crystal; system; theory; remark; mean internuclear distance r of the bonds taking part in the stretch [Å]; k∥ (Cartesian, interatomic, along the bond) [eV/Å²]
(101)-oriented alpha-cristobalite SiO₂ with 4.9 Q3 Si-OH surface sites per nm²; "band of the Hf-O stretch of OH bonded to Hf (the 3rd highest in wavenumber of 3 such; one mode per cell) at the reacting site after the step O-Hf(C5H5)(OH)2* + H2O → O-Hf(OH)3* + CpH (earlier: HfCp(NMe2)3 binds at O-H and loses NMe2 as HNMe2, then H2O replaces the grafted group's NMe2 with OH, releasing HNMe2 (twice)), lateral cell size 1.6 nm²"; r2SCAN+rVV10; the product may have lower forms; 2.001; 16.8